HSE06 hybrid DFT gives Ag3AuS2 (Ibam) a theoretical electronic band gap of 1.71 eV.